First-principles data

## a free-standing (100) film of 8 cation layers cut from polar orthorhombic (Pca21) Hf0.5Zr0.5O2, polar axis c, Hf and Zr in alternate planes, with 2 H2O taken up on each face per 26 Å² cell
r²SCAN+rVV10 results
remark: not checked against measurements
mean bond length of H2O bound to 1 cation (at the polarization's positive face): 2.31 Å
mean Bader charge of H2O bound to 1 cation (at the polarization's positive face): 0.02 e

## a free-standing (101) film of 8 cation layers cut from polar orthorhombic (Pca21) ZrO2, polar axis c, with 2 H2O taken up on each face per 37 Å² cell
r²SCAN+rVV10 results
remark: not checked against measurements; it may have no barrier to the lower form; only metastable
mean bond length of H2O bound to 1 cation (at the polarization's positive face): 2.32 Å
mean Bader charge of H2O bound to 1 cation (at the polarization's positive face): 0.01 e